Task: estimate the r2SCAN meta-GGA result for γ-PbGe4O9.
Answer: computed lowest direct bandgap 4.460 eV

Q: What does GW (G0W0@r²SCAN) give for ZnHg2CdTe4 (space group R3m) (on the lattice of MgHg2ZnTe4)?
A: The computed lowest direct bandgap is 0.739 eV.

Q: What does revPBE0 give for C4H10N2O2 (space group Pnma) (+0.8% biaxial strain in the (100) plane)?
A: The computed lowest direct bandgap is 6.975 eV.

When Al2SiO5 (andalusite, Pnnm) at ambient pressure is measured, the band gap is 9.2 eV (300 K, normal-incidence specular reflectance).
Q: What does HSE06 hybrid DFT give for Al2SiO5 (space group Pnnm) (at 8 GPa)?
A: The computed lowest direct bandgap is 7.036 eV and the 50th-percentile optical transition energy is 15.71 eV.

Q: What does GW (G0W0@r²SCAN) give for MoV2O8 (space group Cmm2) (+1.5% uniaxial strain along [100])?
A: The computed lowest direct bandgap is 2.425 eV.

Q: What does SCAN give for SnGe4S2Te3 (space group I4mm) (remark: doubtful: the gap is so narrow that the bands may be crossed or inverted)?
A: The computed lowest direct bandgap is 0.208 eV.

Task: estimate the HSE06+D3(BJ) result for SiCl2F3I (space group Cmce) (at 0.5 GPa).
Answer: computed lowest direct bandgap 3.789 eV and directional harmonic mean hole mass ⟨1/m_h*⟩⁻¹ 1.232 m_0

Task: estimate the HSE06 hybrid DFT result for AlIn3GaN5 (space group R3m) (-1.5% uniaxial strain along [11-20]).
Answer: computed lowest direct bandgap 1.104 eV, energy difference ΔE with respect to the unstrained lattice 1.936 meV per atom and uniaxial normal stress (compression negative) -3.065 GPa

Task: estimate the HSE06 hybrid DFT result for HfZrSnO6 (space group P3m1).
Answer: computed lowest direct bandgap 4.638 eV

Q: What does AM05 give for AlCd2AgSe4 (space group Cm)?
A: The computed lowest direct bandgap is 0.334 eV.

Task: estimate the revPBE0 result for C8H8N2Se2 (space group C2/c) (at 3 GPa).
Answer: computed lowest direct bandgap 2.576 eV

Task: estimate the revPBE0 result for Y2SiCrO8 (space group I-4) (at 4 GPa).
Answer: computed lowest direct bandgap 2.881 eV and 50th-percentile optical transition energy 8.641 eV